DFT results

crystal & space group & theory & density of states within about 0.2 eV of the Fermi level [states/eV per atom] & mean Fermi velocity [10⁵ m/s] \\
\hline
copper & Fm-3m & rev-vdW-DF2 & 0.290 & 11.19 \\